Crystal, Space group, System, Theory, Remark, Result, observed
HfO4Ti, #119, "(100) facet, d_slab = 7.8 Å", PBE+U, doubtful: it includes the strain energy of another functional's geometry, surface energy γ 0.83 J/m2, -
bcc Fe, #229, "(111) facet, d_slab = 4.9 Å", MACE-MPA-0 (machine-learned potential), -, surface energy γ 2.68 J/m2, "Fe (bcc, Im-3m): mean surface energy 2.1 J/m²"
In2O3, -, "slab model of the (0001) surface, thickness of about 10 Å, with substitution of the outermost In by Y", HSE06@PBE, -, calculated Eg 3.31 eV, -
InO3Y, #6, -, revTPSS, doubtful: it includes the strain energy of another functional's geometry, mixing enthalpy with respect to P21/m Y2O3 and P21/m In2O3 22.47 meV/atom, -
HfSeTe, #156, "arsenic replacing selenium (As_Se), 1 out of 9", MACE-MPA-0 (machine-learned potential), doubtful: it includes the strain energy of another functional's geometry, substitutional energy 1.62 eV, -
FeB-type TiSi, Pnma, "Ge substituting for Si, 1 in 16", DFT-PBE, -, "near-Fermi-level density of states (DOS, window half-width ≈ 0.4 eV) 0.399 states/eV per atom", -
BaMg2Pb2, #129, "(100) facet, d_slab = 7.4 Å", SevenNet-0 (machine-learned potential), -, surface energy γ 0.38 J/m2, -
IrLaP, #109, "(110) facet, d_slab = 7.3 Å", DFT-PBE, -, work function 3.15 eV, -
monoclinic CoGe, C2/m, "(100) surface, 17.1 Å film", DFT-r2SCAN, -, work function 4.51 eV, -
WMoN2, Pnnm, -, DFT (LDA), -, "near-Fermi-level density of states (DOS, window half-width ≈ 0.2 eV) 0.414 states/eV per atom", -
CsInSe3, #14, "(010) facet, d_slab = 11.8 Å", HSE06@PBE, -, calculated Eg^dir 2.582 eV, -
demicheleite-(Cl) (BiClS), -, "neutral chlorine vacancy (V_Cl), 24-atom cell, chemical potentials of the pure elements", DFT-r2SCAN, doubtful: it includes the strain energy of another functional's geometry, defect formation energy 2.81 eV, -
Sn3GeO8, Pmmm, "N substituting for O (site 4 of 4), 1 in 16", SCAN, -, total magnetic moment per cell 1 Bohr magnetons; maximum local spin moment 0.626 Bohr magnetons, -
hexagonal close-packed Al, -, -, rSCAN, -, calculated Eg 0.00 eV, "Al (Fm-3m): band gap 0 eV (a metal, no gap)"
NbS4W, #8, -, optB88-vdW, -, formation energy -1.15 eV/atom, -
CoFe2Ni, #123, -, MEAM (force field), -, V/N 11.6 A^3/atom, -
CuAlTe2, I-42d, "(110) surface, 10.8 Å film", DFT-HSE06, -, ionization energy 5.67 eV, -
fluorite-type CoSi2, Fm-3m, "(111) surface, 6.2 Å film", DFT-PBE, doubtful: it includes the strain energy of another functional's geometry, surface energy γ 1.41 J/m2, -
ORb, #71, -, DFT-PBEsol, -, electron effective mass 0.66 m0, -
NbScSi2, #31, -, DFT-PBE, -, unit-cell parameter a 3.686 Å; lattice constant b 6.951 Å; lattice parameter c 5.172 Å; ρ 4.862 g/cc; average distance from each atom to its closest neighbor 2.540 Å; min. internuclear distance 2.424 Å, -
CHfNNb, #160, "bismuth replacing niobium (Bi_Nb), 1 out of 7", DFT-PBEsol, doubtful: it includes the strain energy of another functional's geometry, substitutional energy 6.58 eV, -
AlN3Sc2, #164, "neutral aluminum vacancy (V_Al), 48-atom cell, chemical potentials of the pure elements", DFT-r2SCAN, doubtful: it includes the strain energy of another functional's geometry, defect formation energy 8.54 eV, -
GaInSe2, #186, "two-dimensional crystal, layer count 2", HSE06@PBE, doubtful, CBM depth below vacuum 4.09 eV, -
GeO8Ti3, #44, -, DFT-PBE, doubtful: it includes the strain energy of another functional's geometry, mixing enthalpy with respect to I4/mmm TiO2 and I4/mmm GeO2 -2.951 meV/atom, -
Al3AsP2, #156, "(11-20) facet, d_slab = 9.8 Å", PBE+D3(BJ), -, CBM depth below vacuum 4.66 eV, -
Pb5Se4Te, C2/m, "(100) surface, 6.3 Å film", DFT-PBE, -, CBM depth below vacuum 3.97 eV, -
Al3As2P, #119, "(100) facet, d_slab = 4.0 Å", DFT-r2SCAN, doubtful, vertical distance between the film's topmost and bottommost nuclei 2.950 Å, -
S2SnTa, #194, "neutral interstitial oxygen (O_i), 32-atom cell, chemical potentials of the pure elements", DFT-PBE, -, defect formation energy -1.68 eV, -
IrCoSi2, P21, "(001) surface, 13.9 Å film", DFT-PBE, -, work function 4.67 eV, -
TiPtSi2, Pmn21, "(100) surface, 5.3 Å film", PET-MAD-S 1.6 (machine-learned potential), -, surface energy γ 1.64 J/m2, -
HfSSe, -, "neutral Se-on-S antisite (site 1 of 3) in a sheet, 27-atom cell, from the pure elements", DFT-PBE, -, defect formation energy 0.40 eV, -
PaS2, #225, -, DFT (LDA), -, magnetic moment per atom 0.29 μB/atom, -